Simulation summary

With rev-vdW-DF2, we obtain for Mo on Zr's site in free-standing monolayer 1T-ZrS2 (remark: such values missed their lab check) a transition level above valence band (+2/+1) of -0.03 eV, a transition level below conduction band (+2/+1) of 1.17 eV, a transition level relative to the vacuum level (+2/+1) of -6.63 eV, a transition level above valence band (+1/0) of 0.31 eV, a transition level below conduction band (+1/0) of 0.82 eV and a transition level relative to the vacuum level (+1/0) of -6.28 eV. With HISS, we obtain for N on O's site in amorphous In-Zn oxide (In:Zn = 1:1) (at an O site originally bonded to Zn at 1.93 Å, In at 2.11 Å, In at 2.13 Å, In at 2.62 Å) (remark: a learned potential made the glass; not checked against measurements, and a related check on crystals missed; a single hole may be bound too weakly; one site in one model) a transition level below conduction band (+1/0) of 1.29 eV, a transition level below conduction band (0/-1) of 0.88 eV, a transition level above valence band (+1/0) of 1.47 eV and a transition level above valence band (0/-1) of 1.87 eV.